Q: What does mBEEF give for a neutral interstitial O atom in monoclinic Ta₁₁Ru in C2/m, no. 12 (24-atom cell)?
A: The density of states within about 0.4 eV of the Fermi level is 0.874 states/eV per atom.

Task: estimate the HSEsol result for Ga-site Pb in orthorhombic LaPd₄Ga in Cmmm, no. 65 (1 in 6).
Answer: density of states within about 0.4 eV of the Fermi level 0.281 states/eV per atom